DFT results

Calculations on K5AgAs2 (space group P63/mmc) with r²SCAN+rVV10 yield a density of 2.77 g/cm³, an energy above competing phases of 7 meV/atom and a cohesive energy of 2.21 eV/atom.

Calculations on silver(II) sulfate (space group C2/c) with DFT-HSE06 yield a computed band gap of 2.19 eV.